{"compound": "normal Hf-O bond near the interface of a-HfO2 on a-In2O3", "system": "2.0 Å into the amorphous HfO2 from interface 1, total charge 0, reaction: Hf-O + H2O → Hf-OH + H-O", "method": "r2SCAN + harmonic transition-state theory", "remark": "one path at one site in one model; the bonds that change differ from those named; may include a change elsewhere in the stack; only H's modes are counted, with one too many at the saddle; no tunnelling; not checked against measurements", "kinetic isotope effect on the forward rate, hydrogen over deuterium (at 125 °C)": 0.9, "kinetic isotope effect on the forward rate, hydrogen over deuterium (at 400 °C)": 0.9, "kinetic isotope effect on the reverse rate, hydrogen over deuterium (at 125 °C)": 0.9, "kinetic isotope effect on the reverse rate, hydrogen over deuterium (at 400 °C)": 0.9}
{"compound": "amorphous indium zinc oxide with an atomic In:Zn ratio of 1:3", "system": "O atom (bonded to 4 Zn; 3.89 Å from the defect) at interstitial H (charge +1; as a hydroxyl; nearest metals Zn at 2.4 Å, Zn at 2.4 Å, Zn at 2.5 Å, Zn at 2.9 Å and Zn at 2.9 Å)", "method": "r2SCAN", "remark": "such values missed their lab check; a learned potential made the glass; the sign means little, as η is near 1", "quadrupole coupling C_Q of ¹⁷O [MHz]": -1.86, "field-gradient asymmetry η": 0.98}
{"compound": "amorphous InGaZnO_x (In/Ga/Zn molar ratio 10/1/1)", "system": "In atom (neighbours O at 2.06, 2.07, 2.13, 2.16 and 2.26 Å; nearest metal Ga at 2.92 Å; 2.65 Å from the defect) at interstitial H (charge +1; as a hydroxyl; nearest metals In at 2.5 Å, In at 2.7 Å, Ga at 2.7 Å, In at 2.8 Å and In at 2.9 Å)", "method": "LAK on r2SCAN geometries", "remark": "such values missed their lab check, which had only other elements; a learned potential made the glass; includes a lasting rearrangement of the glass", "quadrupole coupling C_Q of ¹¹⁵In [MHz]": -285, "field-gradient asymmetry η": 0.85}
{"compound": "NH3 adsorbed on Cu(111)", "method": "detailed balance with unit sticking on r2SCAN+rVV10//rev-vdW-DF2", "remark": "the same calculation in rev-vdW-DF2 missed its lab check on binding energies", "log10 of the desorption rate constant in s⁻¹ (200 °C)": 7.1, "log10 of the desorption rate constant in s⁻¹ (300 °C)": 8.4, "log10 of the desorption rate constant in s⁻¹ (400 °C)": 9.3}
{"compound": "underdense amorphous InGaZnO4 of density 4.75 g/cm³", "system": "H atom (neighbours Ga at 1.66 Å (which has 3 O), In at 1.98 Å (3 O); nearest O at 2.77 and 2.80 Å) at an O vacancy holding one H (charge 0; as H on metal; the missing O was bonded to 2 In and 1 Ga; nearest metals Ga at 1.8 Å, In at 2.0 Å, In at 3.0 Å, Zn at 3.1 Å and In at 3.8 Å)", "method": "HSE06 on r2SCAN geometries", "remark": "a learned potential made the glass; this form is never the stable one in HSE06", "net s spin on the atom (in its PAW sphere) [electrons]": 0.001}
{"compound": "Ta(110) with one Ta atom 2.2 Å below the surface replaced by Mg", "method": "RPBE on rescaled rev-vdW-DF2 geometries", "remark": "the same calculation in rev-vdW-DF2 missed its lab check on pure metals; run without spin, though it may be magnetic", "substitution energy (Mg taken from solid Mg, Ta returned to solid Ta) [eV]": 1.31, "segregation energy (from the like site 4.6 Å deep, negative if this site is favored) [eV]": 0.29}
{"compound": "atomic H adsorbed on α-cristobalite SiO2(101) with 4.9 F per nm²", "system": "coverage 0.61 per nm²", "method": "r2SCAN+rVV10", "remark": "not checked against measurements", "adsorption energy (negative if bound) [eV]": -0.08, "adsorption energy (against half a free H2 molecule) [eV]": 2.25}
{"compound": "(Zn, Hf)-codoped w-GaN with Zn on 16.7% and Hf on 16.7% of cation sites", "system": "(0001) film, equibiaxial strain +2%, one SQS realization (Ga32Zn8Hf8N48), single polarization domain", "method": "r2SCAN+rVV10", "remark": "this method missed its lab check", "piezoelectric constant d33,f of a clamped film (along its normal) [pm/V]": 9.63}
{"compound": "gas-phase dissociative electron attachment e⁻ + nBu → 1-C4H8 + H⁻", "system": "parent molecule: butyl radical", "method": "r2SCAN-D4//ωB97X-D3(BJ)", "remark": "not checked against measurements", "thermochemical threshold energy at 0 K [eV]": 0.92}
{"compound": "interstitial C in the Rh(100) subsurface", "system": "1.7 × 10¹⁴ C atoms/cm², most stable position in the 2.15–4.3 Å depth range", "method": "BEEF-vdW on rescaled rev-vdW-DF2 geometries", "remark": "the same calculation in rev-vdW-DF2 missed its lab check on pure metals", "absorption energy (C taken from gaseous CH4 minus 2 H2, negative if exothermic) [eV]": 2.07, "energy relative to C on the surface [eV]": 1.24}
{"compound": "monoclinic HfO2", "space_group": "P21/c", "system": "Nb on Hf's site next to Si on Hf's site, charge +1, C1 symmetry", "method": "PBEsol at r2SCAN's lattice", "mean distance from Si to 3 O neighbours (for the defect's Si) [Å]": 1.679}
{"compound": "gas-phase reaction HfI4 + Si(CH3)(OSiH3)3 → Hf(CH3)I3 + SiI(OSiH3)3", "system": "second reactant: a molecular model of a methyl; surface modeled: a low-k organosilicate", "method": "PW6B95-D3(BJ)//ωB97X-D3(BJ)", "remark": "not checked against measurements", "reaction enthalpy at 298 K [kJ/mol]": 109.0}
{"compound": "bare Mo(110)", "system": "ordered monolayer of the carboxylic acid C9H18O2 (R-COOH → RCOO* + ½ H2, R = octyl), 4.77 molecules per nm², 1 per cell", "method": "r2SCAN+rVV10 on rev-vdW-DF2 geometries", "remark": "this kind of calculation missed its lab check; such changes were mostly too negative; a carboxylate has bent over, and binds through its carbon too", "change in work function on coating [eV]": -0.94}
{"compound": "amorphous InGaZnO_x (In/Ga/Zn molar ratio 1/1/2)", "system": "Ga atom (bonded to 5 O at 1.86 to 2.00 Å), pristine, quenched model 3", "method": "r2SCAN with semicore states", "remark": "such values missed their lab check; a learned potential made the glass; the sign means little, as η is near 1", "quadrupole coupling C_Q of ⁷¹Ga [MHz]": -19.6}
{"compound": "Rh(CH2CHCH2)3 + AlH(CH3)2 → RhH(CH2CHCH2)2 + Al(CH2CHCH2)(CH3)2 TS (ligand exchange, gas phase)", "system": "2-step reaction in the singlet state, step 1", "method": "ωB97X-D3(BJ)", "Al-C distance (bond that the reaction forms) [Å]": 2.16, "Al-C Mayer bond order (bond that the reaction forms)": 0.61}
{"compound": "Si dangling bond (three O back bonds) near the interface of SiO2 with the polar faces of 4H-SiC", "system": "4.6 Å into the amorphous SiO2 from interface 1, the Si face, (0001), of 4H-SiC against SiO2, total charge 0, reaction: Si-H + H2O → Si-OH + H2", "method": "r2SCAN+rVV10 + transition-state theory with a kT/h prefactor", "remark": "one path at one site in one model; not checked against measurements", "log10 of the zero-point-corrected forward rate per second (at 125 °C)": -8.3, "log10 of the zero-point-corrected forward rate per second (at 400 °C)": 0.6, "log10 of the zero-point-corrected reverse rate per second (at 125 °C)": -20.3, "log10 of the zero-point-corrected reverse rate per second (at 400 °C)": -6.5}